DFT results

| Compound | Case | Method | Remark | C 1s binding energy shift relative to C bonded to 3 H and one Si in gas-phase SiMe2(NMe2)2 [eV] | Initial-state contribution to ΔEB(C 1s), referenced to the C site with one Si and 3 H neighbors in Si(CH3)2[N(CH3)2]2(g) [eV] | Screening contribution to ΔBE(C 1s) relative to C bonded to 3 H and Si in gaseous (CH3)2Si[N(CH3)2]2 [eV] |
|---|---|---|---|---|---|---|
| bare amorphous InGaZnO4 | C atom (bonded to 3 H and Si; one of 2 alike) of intact adsorbed SiMe2(NMe2)2, coverage 0.86 per nm² | r²SCAN ΔSCF on r²SCAN+rVV10 geometries | not checked against measurements; one small patch, and a learned potential made the glass | 1.17 | 2.35 | -1.18 |